Mn2Pd12BiSb [I4/mmm], spins ferromagnetic; WC; near-Fermi-level density of states (DOS, window half-width ≈ 0.4 eV): 0.686 states/eV per atom; spin polarization near EF: 9.63 %; largest local magnetic moment (spin contribution): 3.984 μB
WMoNi2 [P4/mmm]; LDA (remark: doubtful); Fermi-surface average of vF: 3.609 10⁵ m/s
Ti4Fe2IrRh [P4/mmm]; N12; near-Fermi-level density of states (DOS, window half-width ≈ 0.2 eV): 0.822 states/eV per atom; spin polarization near EF: 40.57 %; largest local magnetic moment (spin contribution): 1.088 μB
Rb2ScRuO6 [Fm-3m], on the lattice of K2ScRuO6; MS0; near-Fermi-level density of states (DOS, window half-width ≈ 0.2 eV): 0.430 states/eV per atom
K3SeO4F [I4/mcm]; PBEsol (remark: doubtful); hole eff. mass (directional harmonic avg.): 2.932 mₑ
Ti5Pb [Cmmm], +0.5% biaxial strain in the (001) plane; PET-OMat-S (machine-learned potential); average volume per atom: 18.4 A^3/atom
Sr2HfFeO6 [Fm-3m]; r²SCAN; near-Fermi-level density of states (DOS, window half-width ≈ 0.2 eV): 0.394 states/eV per atom; spin polarization near EF: -100 %; modulus of rigidity (Hill average): 106.3 GPa; C44: 92.32 GPa; largest local magnetic moment (spin contribution): 1.736 μB; νH: 0.168
NaInAs [C2/m]; MACE-MPA-0 (machine-learned potential); lowest Γ-point phonon frequency excluding acoustic modes (imaginary reported as negative): 63.24 1/cm
BaFePtO6 [P-31c]; PBEsol; computed energy gap: 0.00 eV
BaAg2SiSe2Te2 [Fmm2], +3% uniaxial strain along [001]; SOGGA; average volume per atom: 27.8 A^3/atom
ordered Hf0.75Zr0.25O2 [P-4m2], -3% biaxial strain in the (110) plane; MACE-MPA-0 (machine-learned potential); strain energy: 28.28 meV per atom; mean biaxial stress (tension positive): -14.33 GPa
1T-NbTe2 [P-3m1], -1.6% uniaxial strain along [11-20]; r2SCAN+D3(BJ); mean transverse strain ε_trans: 0.429 %
UPd4Sn [F-43m]; optB88-vdW; formation energy from the elements: -0.39 eV/atom
MnRuBi3 [Cmmm]; MACE-MPA-0 (machine-learned potential); average volume per atom: 25.2 A^3/atom
KLaTe4 [P4/nbm]; r²SCAN; Debye temperature (elastic): 172.9 K
TiNiZn5 [P4/mmm], +1.6% biaxial strain in the (001) plane; r²SCAN; relative change in the (001) interplanar spacing: -2.357 %
B5PAs3Sb [R3m], +1% biaxial strain in the (0001) plane, other dimensions held; TASK; computed lowest direct bandgap: 1.690 eV
Co2NiCu3Sn2 [Pm]; SevenNet-0 (machine-learned potential); compression modulus: 129 GPa
Ca2HfNb3Ir4 [C222], at 2 GPa; LAK; near-Fermi-level density of states (DOS, window half-width ≈ 0.2 eV): 0.343 states/eV per atom
La4ZnAg2Ga [R3m], R3m order with 75% unlike pairs; PET-OMAD-S (machine-learned potential); Γ-point frequency of the computational cell's topmost phonon branch: 127.4 1/cm; E_rel (reference: R-3m ordering, 100% unlike pairs): -5.484 meV per atom
SrCd3Al2 [P6/mmm]; PBEsol (remark: without LO-TO splitting); highest optical phonon frequency at Γ: 276 1/cm
delta′-Ti2N; PBEsol+DMFT; largest long-lived d-shell local moment in the paramagnetic state: 0.082 μB; largest instantaneous d-shell magnetic moment: 1.558 μB; quasiparticle mass enhancement: 1.196
RaSr2RhO5 [Immm]; r2SCAN+rVV10 (remark: doubtful: the average over energy may be far from the value at the Fermi level itself, and can even change the other way); near-Fermi-level density of states (DOS, window half-width ≈ 0.2 eV): 0.484 states/eV per atom
C8H18N2O4 [C2/m]; vdW-DF3-opt1; computed energy gap: 4.89 eV